WS2, neutral S vacancy in a sheet, under +1.2% of biaxial strain in its plane, 36-atom cell, W-rich by PET-OMAD-S+D3(BJ) (machine-learned potential) -> defect formation energy 2.30 eV
ordered PbSn$_{2}$S$_{1.5}$Se$_{1.5}$ (Pm, monoclinic), neutral antisite S on the Sn sublattice (site 4 of 4), 24-atom supercell, referenced to the pure elements by MACE-MPA-0 (machine-learned potential) -> defect formation energy 1.72 eV
ordered In$_{0.5}$Ga$_{0.5}$Sb (P3m1, trigonal), neutral missing Sb atom (site 1 of 6), 36-atom supercell, referenced to the pure elements by PBE (remark: doubtful: it includes the strain energy of another functional's geometry) -> defect formation energy 1.26 eV
HAl5O8 (P63mc), neutral O vacancy (site 2 of 4), 28-atom cell, from the pure elements by r2SCAN -> defect formation energy 7.28 eV
rutile O$_{2}$Ru, neutral missing Ru atom, 24-atom simulation cell, O-rich chemical potentials by SevenNet-l3i5 (machine-learned potential) -> defect formation energy 0.19 eV
Si$_{4}$TaTi (Amm2, orthorhombic), neutral missing Si atom (site 3 of 4), 30-atom supercell, referenced to the pure elements by PBE (remark: doubtful: it includes the strain energy of another functional's geometry) -> defect formation energy 0.18 eV
Sb2TeSe (P3m1), neutral Se vacancy (site 3 of 3), 36-atom cell, from the pure elements by PBE+D3(BJ) (remark: doubtful) -> defect formation energy 2.11 eV
Si, neutral Si interstitial, 32-atom supercell, referenced to the pure elements by SevenNet-0 (machine-learned potential) -> defect formation energy 2.66 eV
ordered In$_{0.5}$Al$_{0.5}$P (P$\bar{4}$m2, tetragonal), neutral missing Al atom, 32-atom supercell, referenced to the pure elements by PBEsol -> defect formation energy 5.03 eV
Br$_{2}$CoCrS$_{2}$, neutral missing Co atom in a sheet, 36-atom supercell, referenced to the pure elements by SevenNet-l3i5 (machine-learned potential) -> defect formation energy 1.27 eV
SiS2-type BeCl$_{2}$, neutral Be interstitial, 30-atom simulation cell, Be-rich chemical potentials by MACE-MPA-0 (machine-learned potential) (remark: doubtful: it includes the strain energy of another functional's geometry) -> defect formation energy 3.31 eV
Hg2SO4 (P2/c), neutral Hg vacancy, 28-atom cell, from the pure elements by r²SCAN+D3(BJ) -> defect formation energy 2.39 eV
InN$_{4}$Y$_{3}$ (R$\bar{3}$m, rhombohedral), neutral missing In atom, biaxial ε$_{∥}$ = +1.2% in (0001) ({111} in cubic indices), 32 atoms/cell, μ$_{i}$ from the pure elements by PBEsol (remark: doubtful: it includes the strain energy of another functional's geometry) -> defect formation energy 5.36 eV
Bi2Sb2S3Te3, neutral Te vacancy (site 2 of 3) in a sheet, 20-atom cell, from the pure elements by optB88-vdW (remark: doubtful: it includes the strain energy of another functional's geometry) -> defect formation energy 1.80 eV
MoSTe$_{3}$V (P3m1, trigonal), neutral missing Te atom (site 2 of 3), 24-atom supercell, referenced to the pure elements by LDA (remark: doubtful: it includes the strain energy of another functional's geometry) -> defect formation energy 1.05 eV
BCT-OZn, neutral missing Zn atom, 32-atom supercell at +3% equibiaxial strain parallel to (001), O-rich growth conditions by PBEsol -> defect formation energy 2.43 eV
cubic Laves phase Pd$_{2}$Sr, neutral interstitial N, 24-atom simulation cell, Pd-rich chemical potentials by PBE -> defect formation energy 1.52 eV
ordered Hf$_{0.5}$Zr$_{0.5}$O$_{2}$ (P2$_{1}$/m, monoclinic), neutral missing O atom (site 3 of 4), 24-atom supercell, referenced to the pure elements by PBE -> defect formation energy 6.02 eV
CHfNTa (R3m, rhombohedral), neutral antisite Hf on the Ta sublattice, 28-atom supercell, referenced to the pure elements by PBE (remark: doubtful: it includes the strain energy of another functional's geometry) -> defect formation energy -0.99 eV
ordered Mg$_{0.2}$Zn$_{0.8}$O (R3m, rhombohedral), neutral missing Zn atom (site 4 of 4), 30-atom supercell, referenced to the pure elements by PBEsol -> defect formation energy 5.55 eV
ScInAl2N4 (P2/m), neutral N vacancy (next to 3 Al, 1 In and 2 Sc), 32-atom cell, from the pure elements by PBE -> defect formation energy 3.19 eV
cubic F$_{2}$Sr, neutral missing F atom, 24-atom simulation cell, F-rich chemical potentials by r²SCAN+D3(BJ) (remark: doubtful: it includes the strain energy of another functional's geometry) -> defect formation energy 6.99 eV
C54 Si$_{2}$Ti (Fddd, orthorhombic), neutral missing Ti atom, 36-atom simulation cell, Si-rich chemical potentials by PBE (remark: doubtful: it includes the strain energy of another functional's geometry) -> defect formation energy 2.15 eV
S$_{2}$Se$_{2}$SnZr, neutral missing Se atom in a sheet, 36-atom supercell, referenced to the pure elements by r2SCAN (remark: doubtful: it includes the strain energy of another functional's geometry) -> defect formation energy 1.00 eV
Ga$_{4}$In$_{2}$P$_{3}$Sb$_{3}$ (Pmm2, orthorhombic), neutral missing Sb atom (site 2 of 2), 24-atom supercell, referenced to the pure elements by PBEsol -> defect formation energy 1.71 eV
alpha-N$_{4}$Si$_{3}$, neutral missing Si atom (site 2 of 2), 28-atom simulation cell, N-rich chemical potentials by LDA (remark: doubtful: it includes the strain energy of another functional's geometry) -> defect formation energy 8.73 eV
half-Heusler GePtTi (F$\bar{4}$3m, cubic), neutral antisite Pt on the Ti sublattice, 24-atom supercell, referenced to the pure elements by PET-MAD-S 1.6 (machine-learned potential) -> defect formation energy 3.10 eV
GaInNSb (R3m, rhombohedral), neutral Ga interstitial, 28-atom supercell, referenced to the pure elements by PBEsol -> defect formation energy 1.40 eV
ordered In$_{0.5}$Al$_{1.5}$O$_{3}$ (R3, rhombohedral), neutral missing O atom (4-fold site), 40-atom supercell, referenced to the pure elements by MACE-MPA-0 (machine-learned potential) -> defect formation energy 5.50 eV
Cd$_{5}$S$_{3}$Se$_{3}$Zn (P3m1, trigonal), neutral missing S atom (site 1 of 3), 48-atom supercell, referenced to the pure elements by r2SCAN -> defect formation energy 3.03 eV
R8 Ge (R-3), neutral H interstitial, under +1% of biaxial strain in the (0001) plane, 32-atom cell, from the pure elements by PET-MAD-S 1.6 (machine-learned potential) -> defect formation energy 0.42 eV
GaP (R$\bar{3}$m, rhombohedral), neutral missing Ga atom, 28-atom simulation cell, Ga-rich chemical potentials by LDA -> defect formation energy 3.03 eV